formula, symmetry, theory, remark, energy of formation [eV/atom], lab value
ScGaN2, "Cm, no. 8", LDA, doubtful: it includes the strain energy of another functional's geometry, -1.35, -
Sc4HfTaCo6, I4/mmm, SevenNet-0 (machine-learned potential), -, -0.40, -
LaTi2Ni, "P4/mmm, no. 123", r²SCAN+rVV10, -, 0.06, -
AuAg, "Pmmn, no. 59", LDA, -, -0.04, "Ag0.5Au0.5 (alloy, Fm-3m): formation enthalpy = -0.95 kcal/mol, or -0.0412 eV/atom (solid solution)"
YAgTe2, "Pmm2, no. 25", MS0, -, -0.90, -
NbTiFe, "Imma, no. 74", GGA-PBEsol, -, -0.17, -
CaGa2S2Te2, "C2, no. 5", HSE06, -, -1.00, -
Zn2Ga2Sn2Sb5As, C2, r²SCAN+SOC, -, -0.13, -
HfZrSe2Te2, "P2/m, no. 10", HSE06+D3(BJ), -, -1.27, -
HfZrNi2, "Amm2, no. 38", r²SCAN, -, -0.48, -
Y2PtAu, "P4/mmm, no. 123", HSE06, -, -1.12, -
BaSrPd2Zn2, "P-3m1, no. 164", WC, -, -0.51, -
LiCdP, "R-3m, no. 166", LDA, -, -0.44, -
SrMg2PtGe, I4mm, PET-OMat-S (machine-learned potential), -, -0.64, -
GaGe5, "P-3m1, no. 164", r²SCAN, -, 0.51, -
Mo2ZnC, P-6m2, SCAN, -, 0.08, -
Hg3BiClI2, Pm, PBEsol+SOC, -, -0.33, -
InAl3SbAs3, "P3m1, no. 156", GGA-PBEsol, -, -0.27, -
AgBTe2, C2/m, PET-MAD-S 1.6 (machine-learned potential), -, 0.06, -
Cs2Bi2O5, "P1, no. 1", MACE-MPA-0+D3(BJ) (machine-learned potential), -, -1.43, -
RbSnAs, "R3m, no. 160", rMS-RPBEl, -, -0.35, -
In3GaS4, "Cmcm, no. 63", mBEEF, doubtful: it includes the strain energy of another functional's geometry, -0.56, -
Ti2GaN, "R-3m, no. 166", GGA-PBEsol, -, -1.30, -
Ba2Au3, R-3m, r²SCAN+SOC, -, -0.77, -